DFT results

Calculations on La2AlGa (Cmcm) with r²SCAN yield a mean Ga–neighbor distance (2 nearest neighbors) of 2.758 angstrom.

With r²SCAN, we obtain for orthorhombic Mo₃Ga₂B₂ (Immm) a mean Ga–neighbor distance (2 nearest neighbors) of 2.193 angstrom.